| compound | symmetry | system | method | remark | total magnetic moment per atom [μ_B/atom] | measured |
|---|---|---|---|---|---|---|
| Mn2FeGe | F-43m | - | HSE06 | - | 2.8 | - |
| Fe6 Ge1 La3 Si2 | C2/m | - | LDA | - | 0.8 | - |
| Ir3 Mn1 | P4/mmm | +2.25% (110) biaxial strain, out-of-plane dimension fixed | LDA | not the ground state | 0.0 | - |
| Fe1 La2 Li1 O6 | R-3 | - | r²SCANh | not the ground state | 0.3 | - |
| SrRuO3 | I4/mcm | +1% biaxial strain in the (110) plane | LDA | - | 0.3 | unstrained SrRuO3 (perovskite): saturation moment per atom = 0.32 μB (approximate, ground state) |
| Ga1 Ni6 Si1 | P4/mmm | - | HSE06 | - | 0.4 | - |
| Hf1 Mo1 O6 W1 | P1 | - | PBEsol | not the ground state; doubtful | 0.2 | - |
| Al1 Co3 Ti2 | Cmmm | - | rVV10 | - | 0.3 | - |
| CsCl-type NiMn | - | -1.6% [110] uniaxial strain | HSEsol | - | 2.5 | - |
| Co1 Fe1 Pb1 Ta1 | F-43m | - | LDA | - | 0.5 | - |
| Fe1 Ni4 Pt4 | I4/mmm | - | LDA (VWN) | - | 0.7 | - |
| Ti3Ge | Pm-3n | on the lattice of Ti3Sn | PBEsol+SOC | - | 0.0 | - |
| Co2 P2 Y1 | I4/mmm | (100)-plane biaxial strain: -2.4% | OFR2 | - | 0.3 | - |
| S4 V1 W1 | Amm2 | same cell size and shape as NbWS4 | r²SCAN+rVV10 | - | 0.2 | - |
| Ca1 Fe1 O3 | Pm-3m | same cell size and shape as BaFeO3 | r²SCAN+rVV10 | - | 0.8 | - |
| Cu3 Mg1 Ti2 | P4/mmm | - | HSE06 | - | 0.4 | - |